Simulation summary

| Compound | Space group | Case | Functional | Remark | Result |
|---|---|---|---|---|---|
| MgBa₃Si₂ | Ibam | at T = 300 K | r²SCAN | - | κph 1.5 W/(m·K); lattice thermal conductivity κ_pure of isotopically pure material 1.5 W/(m·K); phonon thermal conductivity for a grain size of 100 nm 1.1 W/(m·K); phonon thermal diffusivity 1.3 mm²/s; volumetric heat capacity at constant volume 1.14 MJ/(m³ K); heat-capacity-weighted anharmonic linewidth (% of frequency) 2.2 |
| PdNdKO₃ | C2/m | holes | r2SCAN + SOC | The undoped crystal's own electrons and holes change the coefficient by 10 μV/K or more up to 10¹⁸ per cm³ at 600 K and up to 10²⁰ at 900 K, and the second set's often at heavier doping and lower temperature too. Those values, of which some even have their sign reversed, hang on the gap, and on giving electrons and holes the same relaxation time. r2SCAN usually makes a gap too narrow. In the DFT code and without spin-orbit coupling, HSE06 gives these bands a gap of 2.35 eV | Seebeck coefficient at 900 K and a carrier concentration of 1e+18 cm⁻³ -360 μV/K; Seebeck coefficient at 900 K and a carrier concentration of 1e+19 cm⁻³ 77 μV/K; Seebeck coefficient at 900 K and a carrier concentration of 1e+20 cm⁻³ 414 μV/K; Seebeck coefficient at 900 K and a carrier concentration of 1e+21 cm⁻³ 224 μV/K |